dissociation of adsorbed (CH3)2NNH2 to adsorbed N(CH3)2 and NH2 on the Ru(0001) surface with C2H5 preadsorbed at a coverage of 4.9 nm⁻², 1.02 nm² surface supercell
functional: harmonic transition-state theory on rev-vdW-DF2
remark: this method missed its lab check on clean surfaces' barriers; the layer has a lower arrangement that the search missed; the barrier may be too high, as the path starts above the reactants' lowest state; the search may have missed a lower arrangement of the layer; may be too fast, as any rise to the separated fragments isn't counted
200 °C forward rate constant, log10(k/s⁻¹): 4.9
300 °C forward rate constant, log10(k/s⁻¹): 6.2
400 °C forward rate constant, log10(k/s⁻¹): 7.1

reaction IrCp(CO)2* → IrCp(CO)* + CO* on Ir(111) precovered with 5.0 O per nm², 1.61 nm² surface supercell
functional: harmonic transition-state theory on r2SCAN+rVV10//rev-vdW-DF2
remark: the same calculation in rev-vdW-DF2 missed its lab check on clean surfaces' barriers; an adsorbate's ring lies on the surface, and has nearly left its metal; may be too fast, as any rise to the separated fragments isn't counted
200 °C forward rate constant, log10(k/s⁻¹): 7.3
300 °C forward rate constant, log10(k/s⁻¹): 8.3
400 °C forward rate constant, log10(k/s⁻¹): 9.0

decomposition of surface-bound BH2F to surface-bound BHF and hydrogen adatom on Rh(100)
functional: harmonic transition-state theory on rev-vdW-DF2
remark: this method missed its lab check on barriers; no saddle, as the path falls straight to the products; further bonds break past the saddle
200 °C forward rate constant, log10(k/s⁻¹): 12.2
300 °C forward rate constant, log10(k/s⁻¹): 12.2
400 °C forward rate constant, log10(k/s⁻¹): 12.2
log10 kb (s⁻¹ per site, unit coverages) at 300 °C: 0.8
log10 of the reaction probability per incident gas molecule at 300 °C: -0.8